Mo(110)-adsorbed Si(CH3)(OC(CH3)(CHC(CH3)(O))); RPBE//rev-vdW-DF2 (remark: the same calculation in rev-vdW-DF2 missed its lab check); formation energy relative to CH4(g), SiH4(g), H2O(g) and H2(g) 4.86 eV